Calculated properties

At the DFT-r2SCAN level, YPt2Ga2 (I4/mmm) shows a ΔEf of -1.00 eV per atom. According to r2SCAN+rVV10, Lu3Br8 (P-3m1) has a ΔEf of -1.93 eV per atom. At the DFT-PBEsol level, SbSeS (R3m) shows an ωln of 11.0 meV, an intrinsic London penetration depth of 68 nm, a superconducting coherence length in the clean limit of 44 nm, a relative spread of the superconducting gap Δk across the Fermi surface of 59 % and an electron–phonon coupling constant times mean square phonon energy of 204 meV². At the r2SCAN+rVV10 level, Tl2Sn2S3 (C2/c) shows a magnetic moment of 0.00 μB per atom.